Calculations on Li on the Hf site in HZO (P2_1, No. 4) (alloy with an ordered atomic arrangement) with HSE06 yield a dNN(Li–O) at q = +1 of 1.92 Å, a lithium displacement from the lattice site in the +1 charge state of 0.53 Å, a dNN(Li–O) at q = 0 of 1.86 Å, a lithium displacement from the lattice site in the 0 charge state of 0.52 Å, a dNN(Li–O) at q = -1 of 1.94 Å and a lithium displacement from the lattice site in the -1 charge state of 0.33 Å.